DFT results

According to r2SCAN, InGa4N4Sb (Cm) has a D$_{calc}$ of 6.416 g/cc, a mean nearest-neighbour distance of 2.045 Å, a cell parameter a of 11.72 Å, a length of lattice vector b of 3.394 Å, a c lattice constant of 8.665 Å and a β angle of the conventional unit cell of 120.9 degrees.